[PBEsol] SiO2(101) (α-cristobalite, 4.9 single silanols/nm²), band of the antisymmetric deformation of CH3 bonded to Hf (2 modes per cell) at the reacting site after the step O-H* + Hf(MeCp)2Me(OMe) → O-Hf(MeCp)2Me* + MeOH, 1.6 nm² per periodic cell (remark: such values missed their lab check in r2SCAN+rVV10; the product may have lower forms): harmonic wavenumber (intensity-weighted mean) = 1381 cm-1
[PBEsol on rescaled r2SCAN geometries] Os2Al3 in I4/mmm, free-standing 1.06 nm diameter [100] nanowire, 20 atoms per repeat, as Al12Os8, 300 K, current along the wire (remark: not checked against measurements; functionals differ widely on its moments): ballistic conductance (Fermi level shifted by -0.2 eV) = 8.04 G₀, ballistic conductance (Fermi level shifted by -0.1 eV) = 8.36 G₀, ballistic conductance (Fermi level shifted by +0.1 eV) = 8.73 G₀, ballistic conductance (Fermi level shifted by +0.2 eV) = 7.18 G₀
[DD-PBE0 on HSE06 geometries] c-BN, Si replacing B neighboring O replacing N, charge +1, spin 1/2, about Cs symmetry, nucleus: B with 4 N at 1.55 to 1.57 Å, 2.39 Å from the atom with the most spin, mean of 2 alike (remark: this charge is never the stable one; the sign means little, as η is near 1): quadrupole coupling eQVzz/h of ¹¹B = -0.21 MHz
[HSE06 ΔSCF on r2SCAN+rVV10 geometries] amorphous HfO2 bearing 6.7 fluorine atoms per square nanometer, surface O atom (bonded to H and 3 Hf; 3.3 Å below the adsorbate-free surface's top heavy atom) beside reacted HBr (split into Br (on Hf) and H (on O)), coverage 0.84 × 10¹⁴ cm⁻² (remark: its lab check passed, but had no case like this; one small patch, and a learned potential made the glass; the surface is metastable, as it has a lower form; other products may be lower): core-level O 1s binding energy (from the vacuum level of the adsorbate-free surface, calibrated to one measured line) = 538.00 eV, core-level O 1s binding-energy shift (relative to the substrate's own line) = 2.37 eV
[rev-vdW-DF2] splitting of surface-bound SiH2C(CH3)(NCH3)2 into surface-bound SiHC(CH3)(NCH3)2 and one hydrogen adatom on the nickel/silicon-terminated (010) face of NiSi (b the shortest axis, c the longest): Si-H distance in the transition state (breaking bond) = 2.36 Å, magnitude of the transition state's imaginary frequency (rigid slab) = 569 cm-1, net Bader charge on the adsorbate in the transition state = -1.21 e, zero-point correction to the forward barrier = -0.08 eV
[RPBE//rev-vdW-DF2] Cl-precovered Ir(111) (7.8 Cl per nm²) with adsorbed CH2, slab cell with a surface area of 1.03 nm² (remark: the same calculation in rev-vdW-DF2 missed its lab check on clean surfaces; the layer rearranges into a higher form than its reference, and a lower one may exist; an adsorbed state may be short-lived; the search may have missed a lower arrangement of the layer): change in adsorption energy from the clean surface (positive if weaker) = 0.92 eV
[rev-vdW-DF2] interstitial silicon impurity just beneath the (100) face of copper, Si: 1.7 at./nm², strongest-binding site 2.15–4.3 Å deep (remark: metastable, as a structure with a displaced host atom lies over 1 eV lower): vibrational frequency of Si in the fixed host (lowest of three modes) = 335 cm⁻¹, vibrational frequency of Si in the fixed host (middle of three modes) = 337 cm⁻¹, vibrational frequency of Si in the fixed host (highest of three modes) = 415 cm⁻¹
[r2SCAN+rVV10] amorphous InGaZnO4 with 6.9 OH per nm², band of the scissor of SiH2 bonded to two O (one mode per cell) at the reacting site after the step O-SiH2(NHtBu)* + H2O → O-SiH2(OH)* + tBuNH2 (earlier: SiH2(NHtBu)2 binds at O-H and loses NHtBu as tBuNH2), 1.2 nm² cell (remark: such values missed their lab check in r2SCAN+rVV10; one small patch, and a learned potential made the glass; the product may have lower forms): harmonic wavenumber = 971 cm-1, harmonic wavenumber with D in place of H = 713 cm-1
[LDA] wurtzite Zn0.67Mg0.33O with Se on 2.08% of the anion sites, stress-free, one quasi-random Zn32Mg16O47Se cell, lowest unconstrained path found for polarization reversal in 48 formula units (remark: not checked against measurements): switching barrier = 61.2 meV per formula unit
[rev-vdW-DF2//r2SCAN+rVV10] GaAs(111)B-2×2 free of foreign adsorbates, neutral S atom on As's site, in-plane supercell area 1.66 nm² (remark: r2SCAN+rVV10 missed its lab check; includes a rearrangement of the surface): segregation energy from the fifth atomic layer to an adatom's place (negative if favourable) = 0.37 eV, segregation energy from the fifth atomic layer to the top atomic layer (a site that bears an adatom) (negative if favourable) = -0.23 eV
[r2SCAN+rVV10] F2 on the clean Ti-terminated TiN(111) surface, coverage 1.08 per nm², reacted: split into 2 × F (on Ti), 1 F-F bond opened (remark: the slab's magnetism is unchecked; the slab's magnetism is probably much exaggerated): shortest bond from adsorbate F to surface Ti = 2.10 Å
[r2SCAN on HSE06 geometries] rutile SnO2, Nb replacing Sn neighboring Ga replacing Sn, charge +1, spin 1/2, about Cs symmetry, nucleus: Sn with 6 O at 2.05 to 2.09 Å, 4.72 Å from the atom with the most spin, mean of 2 alike: net spin on the atom (in its Voronoi cell) = 0.000 electrons
[PBEsol] otherwise H-covered Si(111), band of the Si-H stretch of SiH bonded to three Si (2 modes per cell) beside the reacting site before the step SiHCl3(g) → SiHCl2* + Cl* (at two neighbouring top atoms (bare Si and bare Si)), 1.2 nm² cell: mean length of the stretching bonds = 1.508 Å
[LAK ΔSCF on r2SCAN geometries] monoclinic HfO2(010) between Mo(110) electrodes, O atom (bonded to 4 Hf at 2.10 to 2.33 Å; 2.4 Å from the defect's centre; 4.1 Å into the monoclinic HfO2(010) from the electrode's outer plane) at H on O's site (1.8 Å into the monoclinic HfO2(010) from the electrode's outer plane) in a stack (remark: atoms' shifts narrowly missed their lab check; one small model of the interface; atoms move off their sites): core-level O 1s binding-energy shift (relative to the same atom without the defect) = -0.13 eV
[TASK on r2SCAN geometries] Zn2SnO4 (P4122) with 6.25% of the Zn sites occupied by Ta (1.5×10²¹ cm⁻³), periodic neutral impurity centers of point group 1, first coordination shell of 6 O, pristine r2SCAN lattice vectors, non-SOC calculation (remark: not checked against measurements): calculated band gap of the undoped host = 2.892 eV
[HSE06 on r2SCAN geometries] amorphous Ga-Zn mixed oxide with a molar Ga-to-Zn ratio of 2:1, Zn atom (bonded to 4 O; 2.96 Å from the defect) at interstitial H (charge -1; as H on metal; nearest metals Ga at 1.6 Å, Zn at 2.5 Å, Zn at 3.0 Å, Zn at 3.1 Å and Zn at 3.2 Å) (remark: such values missed their lab check; a learned potential made the glass; usually not the lowest form at this charge): quadrupole coupling C_Q of ⁶⁷Zn = 23.6 MHz
[ωB97X-D3(BJ)] vapor-phase conversion of Al(C2H5)(CH3)2 and Zn(C2H5)2 into Al(C2H5)2(CH3) and Zn(C2H5)(CH3) by exchange of ligands: reaction entropy at 298 K and 1 bar = -1.3 J/(mol K), zero-point contribution to the reaction enthalpy = -0.1 kJ/mol
[vdW-DF2] atomic N adsorbed on bare tetragonal W2N(001), of the β-Mo2N type, coverage of 0.68 × 10¹⁴ cm⁻² (remark: the surface is metastable, as it has a lower form): shortest bond from adsorbate N to surface W = 1.99 Å
[r2SCAN on r2SCAN+rVV10 geometries] bare α-Al2O3 (0001) substrate, surface Al atom (bonded to 3 O, and to Cl of the adsorbate; 0.4 Å above the adsorbate-free surface's top heavy atom; Al-O 1.69 to 1.84 Å, Al-adsorbate Cl 2.28 Å; one of 2 alike) beside the adsorbed product of the step SiCl3* → SiCl2* + Cl* (earlier: Si2Cl6 dissociates at its bond to SiCl3; SiCl3 = trichlorosilyl), coverage 0.73 × 10¹⁴ cm⁻² (remark: the product may have lower forms): Bader charge of Al (ground state) = 2.46 e, Bader charge of Al (with the core hole, counting its charge) = 2.86 e, range of the initial-state Al 2p3/2 shifts over the like atoms (highest less lowest) = 0.35 eV
[TASK] an O vacancy with added 2 H near the interface of Al2O3 on Ge(001), 0.4 Å into the amorphous Al2O3 from interface 1, the upper (001) face of Ge against Al2O3 (remark: one site in one model; shallow levels aren't counted; the passivant doesn't stay bonded at the defect; includes a wider rearrangement of the stack): stable charge with the Fermi level at the VBM of Ge = 1 e, stable charge with the Fermi level at the CBM of Ge = 0.00 e
[RPBE//rev-vdW-DF2] atomic Cl on Mo3Si(110), Si termination, precovered by 17.7 Si per nm², slab cell with a surface area of 1.35 nm² (remark: the same calculation in rev-vdW-DF2 missed its lab check on clean surfaces; the search may have missed a lower arrangement of the layer): adsorption energy (negative if bound) = -3.27 eV, change in adsorption energy from the clean surface (positive if weaker) = -0.40 eV
[r²SCAN] W atom inserted into amorphous GeSe, net charge +2, mean of per-cell minimum-energy sites (remark: a learned potential made the glass; charge or spin leaves the guest in some cells; an electronic state is unsure): Bader charge of W = 0.98 e, net spin moment = 0.0 μB
[r2SCAN+rVV10] rock salt AlN with Be on 25% of the cation sites and Ge on 25% of the cation sites, stress-free, one quasi-random Al24Be12Ge12N48 cell: mean Bader charge of Al = 2.54 e, mean Bader charge of Ge = 2.20 e, mean Bader charge of Be = 1.74 e, mean Bader charge of N = -2.25 e
[r2SCAN+rVV10] a-GeSe, reaction Ge-Ge + H2O → Ge-OH + H-Ge of one molecule with one Ge-Ge bond, transition state, at a typical 2.47 Å Ge–Ge bond, attacked Ge bonded to 2 Se and 2 Ge, leaving Ge to 2 Se and 2 Ge at 91°, 102° and 151° to the bond (remark: a learned potential made the glass): imaginary wavenumber with the rest of the glass held still = 835 cm-1, distance from the attacked Ge to the leaving Ge = 3.52 Å, distance from the attacked Ge to the molecule's O = 1.91 Å, distance from the molecule's O to the transferred H = 1.31 Å, distance from the leaving Ge to the transferred H = 1.66 Å
[r²SCAN] amorphous Ga-Zn mixed oxide with a molar Ga-to-Zn ratio of 1:5, O atom (bonded to 1 Ga and 2 Zn; 3.95 Å from the defect) at interstitial H (charge +1; as a hydroxyl; nearest metals Zn at 2.4 Å, Zn at 2.4 Å, Zn at 2.5 Å, Zn at 2.6 Å and Zn at 2.8 Å) (remark: not checked against measurements; a learned potential made the glass; includes a lasting rearrangement of the glass; without the cell's charged background, about 0.2 eV higher per unit of positive charge; with the core hole its sign may differ): initial-state O 1s binding-energy shift (relative to its element's mean in the defect-free film) = -0.47 eV, initial-state O 1s binding-energy shift (relative to the same atom without the defect) = -0.23 eV
[harmonic transition-state theory on r2SCAN+rVV10//rev-vdW-DF2] reaction Cu(CF3C(O)CC(CF3)O)* → Cu* + CF3C(O)CC(CF3)O* on Al/Cu-terminated θ-CuAl2(101) (remark: the same calculation in rev-vdW-DF2 missed its lab check on barriers; an earlier saddle may be higher): log10 of the forward rate constant in s⁻¹ (200 °C) = 6.4, log10 of the forward rate constant in s⁻¹ (300 °C) = 7.4, log10 of the forward rate constant in s⁻¹ (400 °C) = 8.2, log10 of the backward rate constant in s⁻¹ (300 °C, per site at unit coverages) = 5.8
[LAK on r2SCAN geometries] amorphous Ga-Zn mixed oxide with a molar Ga-to-Zn ratio of 5:1, O atom (bonded to 2 Ga and 1 Zn at 1.83 to 1.91 Å) (the lower in coupling of 2 such), defect-free, melt-quenched sample 6 (remark: such values missed their lab check; a learned potential made the glass): quadrupole coupling C_Q of ¹⁷O = 4.52 MHz
[r2SCAN+rVV10//rev-vdW-DF2] elementary step HCOOH* → CHOH* + O* on CO-covered Rh(211) with 9.4 preadsorbed CO per nm², slab cell with a surface area of 1.07 nm² (remark: the same calculation in rev-vdW-DF2 missed its lab check on clean surfaces' barriers; the barrier may be too high, as the path starts above the reactants' lowest state; the slab's lower magnetic state isn't used): activation barrier from the adsorbed reactant = 1.96 eV, reverse activation barrier from the separately adsorbed products = 1.01 eV, energy of the transition state relative to the gas-phase reactant = 0.94 eV, energy of the transition state less that on the clean surface, both relative to the gas = 1.20 eV
[r2SCAN on HSE06 geometries] m-ZrO2, Nb replacing Zr neighboring F replacing O, charge 0, spin 1, on the O site with 3 Zr at a mean 2.09 Å, about C1 symmetry, nucleus: O with 3 Zr at 2.14 to 2.24 Å and 1 Nb at 2.18 Å, 2.18 Å from the atom with the most spin: quadrupole coupling eQVzz/h of ¹⁷O = -1.44 MHz, net spin on the atom (in its Voronoi cell) = 0.057 electrons
[r2SCAN+rVV10] •Si≡O3 defect near the interface of SiO2 on Si-strained Si0.75Ge0.25(001), 3.6 Å into the amorphous SiO2 from interface 2, total charge 0, reaction: Si-H + H2S → Si-SH + H2 (remark: one path at one site in one model; not checked against measurements): energy of the initial state relative to the neutral passivated site alone and H2S in the gas = -0.23 eV, energy of the transition state relative to the neutral passivated site alone and H2S in the gas = 1.47 eV
[r2SCAN+rVV10//rev-vdW-DF2] SiHCl(ads) → SiH(ads) + Cl(ads) on Ti5Si3(0001) with mixed Si/Ti termination (remark: the same calculation in rev-vdW-DF2 missed its lab check; run without spin, with rev-vdW-DF2's change with spin added; the program warned about an electronic state; no saddle, and the path may rise further): energy of the proposed path's top above the adsorbed reactant = 0.19 eV
[r2SCAN molecular dynamics] GaN(0001), with three Cl for every four top Ga atoms, one impact of a neutral 35 eV Ar atom, incident along the normal, aimed at a point 0.1 Å from the highest atom, which is Cl, on a line that passes 0.13 Å from Cl 2.1 Å above the top and 0.40 Å from Ga at the top, slab at 0 K (remark: one trajectory, not a mean): greatest depth of the Ar (below the host's highest atom, negative above it) = -3.11 Å, closest approach of the projectile to any Cl atom = 1.48 Å, closest approach of the projectile to any Ga atom = 3.25 Å, greatest recoil energy of any of the slab's N atoms = 2.06 eV, greatest recoil energy of any of the slab's Ga atoms = 20.64 eV, greatest recoil energy of any of the slab's Cl atoms = 16.14 eV